DFT results

BaSrZrTiO6 (space group Pmm2)
functional: DFT (PBEsol)
remark: doubtful: it includes the strain energy of another functional's geometry
ΔE_mix vs. P4mm Ba2ZrTiO6 and P4mm Sr2ZrTiO6: 3.401 meV atom⁻¹